Simulation summary

r2SCAN run on Cu3F12K2Li (C2) finished: magnetization M = 0.00 Bohr magnetons per atom
r2SCAN+U run on AgCrF8Li2 (Cmmm) finished: magnetization M = 0.00 Bohr magnetons per atom
r2SCAN+U run on Cr2NiO4 (Ima2) finished: magnetization M = 0.00 Bohr magnetons per atom; vs measured: Cr2NiO4 (spinel): saturation moment per atom 0.043 μB (4.2 K, at 7.4 kG)
r2SCAN+rVV10 run on BrMnTh (P-3m1) finished: magnetization M = 0.00 Bohr magnetons per atom
r2SCAN+rVV10 run on InS6Sr2U (R3) finished: magnetization M = 0.00 Bohr magnetons per atom
r2SCAN run on F6PdRb3 (P21/c) finished: magnetization M = 0.00 Bohr magnetons per atom
r2SCAN+rVV10 run on Gd2H2Br3Cl (P3m1) finished: magnetization M = 0.00 Bohr magnetons per atom
r2SCAN run on MnN6Th3 (Cmc21) finished: magnetization M = 0.10 Bohr magnetons per atom